Computed values

compound; case; theory; force pulling the GeH back (at 18.22 fs) [eV/Å]; force pulling the GeH back (at 35.04 fs) [eV/Å]; force pulling the GeH back (at 57.9 fs) [eV/Å]; force pulling the GeH back (at 86.99 fs) [eV/Å]; force pulling the GeH back (at 119.75 fs) [eV/Å]; force pulling the GeH back (at 160.01 fs) [eV/Å]
H-covered Si0.5Ge0.5(100)(2×1) (two H per dimer, one on each atom); recoil ejection of GeH from the surface, kick 50° from the outward normal at a random open azimuth to the group GeH as a whole, which has 2 Ge-Ge and 1 Ge-Si bonds to the surface and whose Ge lies 1.45 Å below the highest atom, 1.22 nm² cell at 0 K, one trajectory after a recoil of 9.039 eV; r2SCAN molecular dynamics; 1.50; 1.98; 1.37; 0.53; 0.59; 0.43